Simulation summary

crystal; symmetry; system; theory; result
In7P2Sb5; Cm; neutral In vacancy (site 7 of 7), 42-atom cell; r²SCAN+rVV10; largest on-site spin moment 0.529 μ_B
monoclinic SnGa2Mg3O8; Cm, no. 8; neutral gallium vacancy defect (site 2 of 2), 28-atom simulation cell; optB88-vdW; "M_tot per cell 3 μ_B; largest on-site spin moment 0.554 μ_B"
tetragonal NbTi2Mg; P4/mmm, no. 123; zirconium incorporated on the titanium sublattice, 1 of 16 replaced; DFT (r2SCAN); "a 3.322 Å; c 6.816 Å; mean distance between the dopant and its 13 nearest neighbours 3.088 Å; change in average atomic volume 1.000 %"
BaCaC2O6; P21/m; S substituting for O (site 4 of 4), 1 in 24; TASK; "calculated max. energy gap near E_F 5.328 eV; calculated E_LUMO − E_HOMO 5.328 eV"